Simulation summary

[TM] Si5C3 (space group Amm2), pressure: 12 GPa: density of states within about 0.2 eV of the Fermi energy = 0.269 states/eV per atom
[r2SCAN meta-GGA] CoZr2Si2 (space group C2/m), ε = -3% along [100], all other strain components zero: density of states within about 0.2 eV of the Fermi energy = 0.633 states/eV per atom, E_strained − E_unstrained = 13.46 meV/atom, applied uniaxial stress (σ > 0 for tension) = -9.442 GPa
[r2SCAN meta-GGA] AgRh2La2 (space group P2/m), biaxial ε∥ = -2.4%, (001) plane: density of states within about 0.2 eV of the Fermi energy = 0.510 states/eV per atom, E_strained − E_unstrained = 14.75 meV/atom, average of the two in-plane principal stresses (tension taken as positive) = -4.331 GPa
[DFT (PBEsol)] CuYC2 (space group Amm2): density of states within about 0.2 eV of the Fermi energy = 0.217 states/eV per atom, avg. Fermi velocity vF = 5.396 10⁵ m/s, orientationally averaged unscreened plasma frequency = 3.956 eV, orientation-averaged ρλ product = 19.09 10⁻¹⁶ Ω m²
[SCAN] RuBaAs (space group P4/nmm), (001) biaxial strain, ε∥ = +2%, ε⊥ = 0: density of states within about 0.2 eV of the Fermi energy = 0.593 states/eV per atom
[DFT-LDA] PdMoNbZr (space group F-43m): density of states within about 0.2 eV of the Fermi energy = 0.784 states/eV per atom, avg. Fermi velocity vF = 3.769 10⁵ m/s
[DFT (PBEsol)] LuNi4Au (space group F-43m): density of states within about 0.2 eV of the Fermi energy = 1.101 states/eV per atom
[WC] Sn2AuNi3 (space group P6/mmm): density of states within about 0.2 eV of the Fermi energy = 0.597 states/eV per atom
[r2SCAN meta-GGA] Cu2LaMgGe2 (space group P-3m1): density of states within about 0.2 eV of the Fermi energy = 0.363 states/eV per atom, orientationally averaged unscreened plasma frequency = 4.476 eV, intraband plasma energy for polarisation parallel to the basal plane = 4.378 eV, Drude plasma energy ħω_p along the c axis = 4.665 eV, orientation-averaged ρλ product = 16.10 10⁻¹⁶ Ω m², in-plane ρ0 × λ (⊥ c) = 16.84 10⁻¹⁶ Ω m²
[r2SCAN+rVV10] NiTaSi (space group F-43m), biaxial ε∥ = +2%, (001) plane: density of states within about 0.2 eV of the Fermi energy = 0.697 states/eV per atom, avg. Fermi velocity vF = 3.932 10⁵ m/s, orientationally averaged unscreened plasma frequency = 4.661 eV, intraband plasma energy for polarisation parallel to the basal plane = 4.613 eV, Drude plasma energy ħω_p along the c axis = 4.756 eV, orientation-averaged ρλ product = 9.610 10⁻¹⁶ Ω m²
[r2SCAN+SOC] ZnScBa (space group P4/mmm): density of states within about 0.2 eV of the Fermi energy = 1.343 states/eV per atom
[r2SCAN+rVV10] black P (space group Cmce): density of states within about 0.2 eV of the Fermi energy = 0.013 states/eV per atom
[r2SCAN meta-GGA] La3Ba (space group P4/mmm): density of states within about 0.2 eV of the Fermi energy = 1.415 states/eV per atom, avg. Fermi velocity vF = 3.022 10⁵ m/s, orientationally averaged unscreened plasma frequency = 3.561 eV, intraband plasma energy for polarisation parallel to the basal plane = 3.784 eV, Drude plasma energy ħω_p along the c axis = 3.067 eV, orientation-averaged ρλ product = 15.57 10⁻¹⁶ Ω m²
[HSE06 hybrid DFT] 4H-Ag (space group P63/mmc), -2% biaxial strain in the (0001) plane: density of states within about 0.2 eV of the Fermi energy = 0.234 states/eV per atom, avg. Fermi velocity vF = 14.99 10⁵ m/s, average of the two in-plane principal stresses (tension taken as positive) = -4.142 GPa
[r2SCAN meta-GGA] Zr3LaN4 (space group Pm-3m): density of states within about 0.2 eV of the Fermi energy = 0.328 states/eV per atom
[r2SCAN+rVV10] ordered Zr0.5Ti0.5Te2 (space group P2/m), +3.6% shear deformation between [010] and [100] (remark: doubtful): density of states within about 0.2 eV of the Fermi energy = 0.307 states/eV per atom
[MS0] HfGeN2O (space group I4mm), at the lattice parameters of HfZrN2O: density of states within about 0.2 eV of the Fermi energy = 0.074 states/eV per atom
[AM05] AlB2-type ZrB2, under uniaxial strain of -1.6% in the [1-100] direction: density of states within about 0.2 eV of the Fermi energy = 0.098 states/eV per atom
[AM05] PdCo2Mn (space group P4mm), pressure: 6 GPa: density of states within about 0.2 eV of the Fermi energy = 0.878 states/eV per atom, avg. Fermi velocity vF = 2.748 10⁵ m/s, near-EF spin polarization = -22.09 %, largest local spin magnetic moment μ_spin = 3.320 μ_B
[DFT (PBEsol)] ScPtGa (space group P63/mmc): density of states within about 0.2 eV of the Fermi energy = 0.405 states/eV per atom, VRH shear modulus G = 54.94 GPa, VRH-averaged elastic modulus E = 145.4 GPa, single-crystal elastic constant C11 = 278.6 GPa, single-crystal elastic constant C12 = 146.9 GPa, single-crystal elastic constant C13 = 79.67 GPa
[DFT-LDA] RhCu4Al5 (space group P4/mmm): density of states within about 0.2 eV of the Fermi energy = 0.293 states/eV per atom
[vdW-DF3-opt2] La6Cu3Ni (space group Amm2), +1% uniaxial strain along [010]: density of states within about 0.2 eV of the Fermi energy = 1.101 states/eV per atom
[AM05] Pt2CoAl3 (space group P4/mmm), -1.5% uniaxial strain along [110]: density of states within about 0.2 eV of the Fermi energy = 0.462 states/eV per atom
[BEEF-vdW] V2Ba2Se2OF2 (space group I4/mmm), under uniaxial strain of +1.5% in the [100] direction (remark: not the ground state): density of states within about 0.2 eV of the Fermi energy = 0.449 states/eV per atom, near-EF spin polarization = 75.37 %, largest local spin magnetic moment μ_spin = 2.427 μ_B, E_strained − E_unstrained = 1.356 meV/atom, applied uniaxial stress (σ > 0 for tension) = 1.365 GPa